Calculated properties

Formula, Symmetry, Functional, Electrical resistivity at 300 K [uOhm cm]
CoZrGe₂Si₂, "R3m, rhombohedral", r²SCAN, 20.0
PdMo₂Ti₃, "P4/mmm, tetragonal", r²SCAN, 39.8